DFT results

Calculations on CdInVF6 (C2) with r²SCAN+U yield a vanadium 3d occupation number per atom of 2.9, a band center ε_3d − E_VBM of occupied V states of -2.39 eV, a fluorine 2p occupation number per atom of 5.7 and a band center ε_2p − E_VBM of occupied F states of -4.80 eV.

With r²SCAN+rVV10, we obtain for trigonal rubidium yttrium copper antimonide (RbYCu2Sb2) (P-3m1) an antimony 5s occupation number per atom of 1.6, a normalized first moment of the occupied Sb 5s projected density of states about E_F of -9.75 eV, an antimony 5p occupation number per atom of 4.2 and a normalized first moment of the occupied Sb 5p projected density of states about E_F of -2.82 eV.

Calculations on Ba2Pt6InGa (R-3m) with DFT-r2SCAN yield a barium 5p occupation number per atom of 6.0, a normalized first moment of the occupied Ba 5p projected density of states about E_F of -13.81 eV, a platinum 5d occupation number per atom of 9.1, a normalized first moment of the occupied Pt 5d projected density of states about E_F of -2.95 eV, an indium 5s occupation number per atom of 1.3 and a normalized first moment of the occupied In 5s projected density of states about E_F of -6.39 eV.

Calculations on tetragonal bismuth platinum oxide (Bi2PtO4) (P4/ncc) with DFT-r2SCAN yield a bismuth 6s occupation number per atom of 1.7, a normalized first moment of the occupied Bi 6s projected density of states about E_F of -11.13 eV, a bismuth 6p occupation number per atom of 1.4, a normalized first moment of the occupied Bi 6p projected density of states about E_F of -6.02 eV, a platinum 5d occupation number per atom of 8.3 and a normalized first moment of the occupied Pt 5d projected density of states about E_F of -3.62 eV.

With r²SCAN+U, we obtain for triclinic lithium lead manganese oxide (Li8Pb2Mn2O11) (P1) an oxygen 2p occupation number per atom of 5.1 and a band center ε_2p − E_VBM of occupied O states of -2.75 eV.

Calculations on rhombohedral potassium chromium neptunium sulfide (K3CrNp3S8) (R-3m) with r²SCAN+rVV10 yield a potassium 3p occupation number per atom of 6.0, a normalized first moment of the occupied K 3p projected density of states about E_F of -14.38 eV, a chromium 3d occupation number per atom of 4.6, a normalized first moment of the occupied Cr 3d projected density of states about E_F of -2.80 eV, a neptunium 6d occupation number per atom of 2.1 and a neptunium 5f occupation number per atom of 4.0.

With DFT-r2SCAN, we obtain for tetragonal strontium palladium copper arsenide (Sr2Pd3CuAs4) (P-4m2) a palladium 4d occupation number per atom of 9.3, a normalized first moment of the occupied Pd 4d projected density of states about E_F of -3.46 eV, a copper 3d occupation number per atom of 9.8, a normalized first moment of the occupied Cu 3d projected density of states about E_F of -2.84 eV, an arsenic 4s occupation number per atom of 1.7 and a normalized first moment of the occupied As 4s projected density of states about E_F of -11.18 eV.

Calculations on tetragonal La-Mg-Co-Zn compound La2MgCoZn (P4/mmm) with DFT-r2SCAN yield a zinc 3d occupation number per atom of 10 and a normalized first moment of the occupied Zn 3d projected density of states about E_F of -6.95 eV.